Calculated properties

[r2SCAN] TaIr3/AlGaAs2(001): energy per unit interface area = 1.18 J/m2
[a dielectric-dependent hybrid with spin–orbit coupling] β-Al1.5Ga0.5O3/β-AlGaO3 on β-AlGaO3(001) (remark: this method failed a lab check: barrier for holes): Ev(β-Al1.5Ga0.5O3) - Ev(β-AlGaO3) = -0.181 eV